Formula; Symmetry; Case; Theory; Density of electronic states g(E) within roughly 0.2 eV on either side of the Fermi level [states/eV per atom]
La3Zn2Ga; Cmmm; (100) surface, 10.5 Å film; r2SCAN; 0.794